First-principles data

Ni3In2S2 (space group R-3m), uniaxial ε_[0001] = +3%, ε_⊥ = 0; PBE; mean nearest-neighbour (NN) spacing 2.345 Å; minimum distance from S to its nearest neighbors 2.176 Å; maximum first-shell S–neighbour separation r_max 2.176 Å
Ti2CrN3 (space group P-3m1), lattice fixed to that of Ti2MoN3; r2SCAN; net magnetization 0.41 μB/atom